DFT results

BaCuLaO4 (space group I4mm) by r2SCAN => maximum phonon gap 15 1/cm
Al5Fe2Hf (space group I4/mmm) by r2SCAN => T_Curie 554 K, TMF 1260 K, energy span of the magnon dispersion 497 meV
C2Fe2Sc (space group Fddd) by r2SCAN => average spin moment ms per Fe site including the moments it induces 0.27 μ_B
AuIrNb2 (space group P4/mmm) by r2SCAN => EFG Vzz (Nb) 0.13 ×10²¹ V/m², asymmetry parameter η of the Nb EFG tensor 0.00, magnitude of the Nb quadrupole coupling constant 0.970 MHz, highest NQR transition frequency for Nb 0.162 MHz, EFG Vzz (Ir) 0.26 ×10²¹ V/m², asymmetry parameter η of the Ir EFG tensor 0.00
ordered Mg0.125Cd0.875O (space group P3m1) by HSE06+SOC => intrinsic thermopower at 900 K -663 μV K⁻¹
Sn2Ta5V (space group P-4m2) by r2SCAN => Curie–Weiss θ 184 K
FeIr5 (space group P2/m) by r2SCAN => asymmetry parameter η of the Fe EFG tensor 0.23
AgF2MnSe (space group P4/mmm) by r2SCAN => T_Curie 380 K, TMF 575 K, Curie–Weiss θ 575 K, spin wave stiffness parameter Dsw 129 meV Å², exchange stiffness constant 2.8 pJ/m
Fe2GaMnN (space group C2/m) by r²SCAN+SOC => magnetic anisotropy energy density 0.21 MJ/m³, MAE 0.025 meV per magnetic atom
Li4Pu3S8Ti (space group C2/m) by r2SCAN => V/N 20.2 Å^3/atom
Ba5Ir2O10 (space group C2221), 193Ir Mössbauer resonance by r2SCAN => Ir quadrupole splitting 4.83 mm/s, EFG Vzz (Ir) 31.2 ×10²¹ V/m², asymmetry parameter η of the Ir EFG tensor 0.18
Co2In5Zn (space group P42/m) by r2SCAN => T_Curie 136 K, spin wave stiffness parameter Dsw 1070 meV Å², exchange stiffness constant 2.7 pJ/m
As2Pd2Sr (space group I4/mmm) by r2SCAN => visible light transmission (VLT) through a 10 nm film 39 %
hexagonal La2O3 (space group P-3m1), Ir on La's site by DD-RSH-CAM => (-/2-) thermodynamic transition level above the valence band edge 3.92 eV, (-/2-) thermodynamic transition level below the conduction band edge 2.37 eV
δ-BiBO, Gd_Bi center, at the defect's most favorable μ limit by r²SCAN with HSE06 band edges (remark: further charges may be stable) => E_form at the VBM (q = 0) 0.11 eV
orthorhombic TlI(010) covered by tetragonal Fe2B(101) by r²SCAN+rVV10 with HSE06 band edges (remark: this method failed a lab check: a barrier's change between two metals on one substrate) => n-type barrier height 0.53 eV